Computed values

FeCo₂Pd in Pmmm by GGA-PBE -> DOS near EF (about ±0.2 eV) 0.953 states/eV per atom, average vF 2.937 10⁵ m/s, spin polarization ratio near the Fermi energy -68.07 %, maximum spin magnetic moment on a single atom 2.617 μ_B
NiCrS₂Br₂, nanosheet by AM05 -> DOS near EF (about ±0.2 eV) 0.461 states/eV per atom, maximum spin magnetic moment on a single atom 2.695 μ_B